First-principles data

Q: What does RPBE//rev-vdW-DF2 give for the splitting of surface-bound SiH2I2 into surface-bound SiH2I and one iodine adatom on the Si termination of C54-TiSi2(111) precovered with CH3CH(CH3)O at an areal density of 4.4 nm⁻² (slab cell with a surface area of 1.36 nm²) (remark: the layer has a lower arrangement that the search missed; the surface itself rearranges; counts from the reactant's rearranged layer; the top may be too high, as its layer is in a higher form than the reactant's; the search may have missed a lower arrangement of the layer; getting through the layer probably has a higher barrier; no saddle, and the path may rise further)?
A: The barrier along the proposed path, relative to the gas-phase reactant is 2.55 eV.